formula & case & theory & remark & result \\
\hline
a-InGaZnO4 obtained at a quenching rate of 270 K ps⁻¹ & In atom (neighbours O at 2.02, 2.09, 2.13, 2.24, 2.30 and 2.46 Å; nearest metal Ga at 2.98 Å; 3.12 Å from the defect) at interstitial H (charge 0; as H on metal; nearest metals Zn at 1.8 Å, Ga at 2.0 Å, Zn at 2.7 Å, In at 3.1 Å and Ga at 3.1 Å) & LAK on r2SCAN geometries & a learned potential made the glass; the structure isn't a minimum in HSE06; this form is never the stable one in HSE06 & net s spin on the atom (in its PAW sphere) -0.001 electrons; net p spin on the atom (in its PAW sphere) -0.001 electrons; net d spin on the atom (in its PAW sphere) 0.000 electrons \\
amorphous gallium-zinc oxide (1:1 Ga:Zn) & O atom (neighbours Ga at 1.75 Å (which has 3 O), Ga at 1.78 Å (4 O); 3.68 Å from the defect) at an O vacancy holding one H (charge 0; as H on metal; the missing O was bonded to 2 Ga and 2 Zn; nearest metals Zn at 1.9 Å, Ga at 2.1 Å, Ga at 2.1 Å, Zn at 2.3 Å and Zn at 3.2 Å) & LAK on r2SCAN geometries & a learned potential made the glass; this form is never the stable one in HSE06 & net s spin on the atom (in its PAW sphere) 0.004 electrons; net p spin on the atom (in its PAW sphere) 0.138 electrons \\
In-Ga-Zn oxide (amorphous, 3:1:1 metal atomic ratio) & Zn atom (neighbours O at 1.91, 1.94 and 2.04 Å; nearest metal In at 2.79 Å; 1.73 Å from the defect) at an O vacancy (charge +1; the missing O was bonded to 2 In and 2 Zn; nearest metals Zn at 1.7 Å, In at 2.1 Å, Zn at 2.3 Å, In at 2.4 Å and In at 3.8 Å) & HSE06 on r2SCAN geometries & a learned potential made the glass; it may ionize in a larger cell; this form is never the stable one in HSE06 & net s spin on the atom (in its PAW sphere) 0.040 electrons; net p spin on the atom (in its PAW sphere) 0.047 electrons; net d spin on the atom (in its PAW sphere) 0.012 electrons \\
amorphous gallium-zinc oxide (1:5 Ga:Zn) & Zn atom (neighbours O at 1.90, 1.93, 2.01 and 2.11 Å; nearest metal Zn at 2.87 Å; 5.01 Å from the defect) at an O vacancy (charge +1; the missing O was bonded to 1 Ga and 3 Zn; nearest metals Ga at 1.8 Å, Zn at 2.3 Å, Zn at 2.3 Å, Zn at 2.4 Å and Zn at 3.5 Å) & r2SCAN meta-GGA & a learned potential made the glass; this form is never the stable one in HSE06 & net s spin on the atom (in its PAW sphere) 0.003 electrons; net p spin on the atom (in its PAW sphere) 0.003 electrons; net d spin on the atom (in its PAW sphere) 0.002 electrons \\
amorphous In-Ga-Zn oxide (In:Ga:Zn = 1:3:6) & O atom (neighbours Zn at 1.91 Å (which has 3 O), Zn at 1.93 Å (4 O), Zn at 2.00 Å (4 O), Zn at 2.01 Å (3 O); 3.84 Å from the defect) at an O vacancy holding one H (charge 0; as H on metal; the missing O was bonded to 1 Ga and 3 Zn; nearest metals Zn at 1.8 Å, Ga at 1.9 Å, Zn at 2.2 Å, Zn at 2.7 Å and Zn at 3.5 Å) & HSE06 on r2SCAN geometries & a learned potential made the glass; it may ionize in a larger cell; this form is never the stable one in HSE06 & net s spin on the atom (in its PAW sphere) 0.011 electrons; net p spin on the atom (in its PAW sphere) 0.060 electrons \\
amorphous In-Zn oxide (In:Zn = 1:3) & In atom (neighbours O at 2.09, 2.13, 2.14, 2.16 and 2.22 Å; nearest metal Zn at 2.96 Å; 4.01 Å from the defect) at interstitial H (charge 0; as H on metal; nearest metals Zn at 1.7 Å, Zn at 2.0 Å, Zn at 2.2 Å, Zn at 2.7 Å and Zn at 2.8 Å) & HSE06 on r2SCAN geometries & a learned potential made the glass; the structure isn't a minimum in HSE06; this form is never the stable one in HSE06 & net s spin on the atom (in its PAW sphere) -0.002 electrons; net p spin on the atom (in its PAW sphere) 0.000 electrons; net d spin on the atom (in its PAW sphere) 0.002 electrons \\
In-Ga-Zn oxide (amorphous, 2:3:1 metal atomic ratio) & Ga atom (neighbours O at 1.86, 1.91, 1.93 and 2.16 Å; nearest metal Ga at 2.96 Å; 1.78 Å from the defect) with the most spin in its sphere at an O vacancy (charge +1; the missing O was bonded to 1 In, 2 Ga and 1 Zn; nearest metals Ga at 1.8 Å, Ga at 2.3 Å, In at 2.3 Å, Zn at 2.8 Å and Ga at 3.4 Å) & LAK on r2SCAN geometries & a learned potential made the glass; this form is never the stable one in HSE06 & net s spin on the atom (in its PAW sphere) 0.084 electrons; net p spin on the atom (in its PAW sphere) 0.092 electrons; net d spin on the atom (in its PAW sphere) 0.008 electrons \\
In-Ga-Zn oxide (amorphous, 1:2:1 metal atomic ratio) & O atom (neighbours Zn at 1.95 Å (which has 4 O), Zn at 1.97 Å (5 O), In at 2.11 Å (5 O), Zn at 2.13 Å (4 O); 2.52 Å from the defect) at interstitial H (charge 0; as unbonded H; nearest metals Zn at 2.3 Å, Ga at 2.5 Å, Zn at 2.7 Å, Ga at 2.7 Å and In at 2.7 Å) & HSE06 on r2SCAN geometries & a learned potential made the glass; this form is never the stable one in HSE06 & net s spin on the atom (in its PAW sphere) 0.002 electrons; net p spin on the atom (in its PAW sphere) 0.039 electrons \\